Al8P7Sb (R3m) / DFT (PBE) / formation energy -0.53 eV per atom
monoclinic SnGe₃Si₂N₈ (Pm), under uniaxial strain of +1.6% in the [010] direction, other dimensions fixed / SevenNet-0 (machine-learned potential) / energy relative to the unstrained cell 3.336 meV/atom / uniaxial stress, positive in tension 5.251 GPa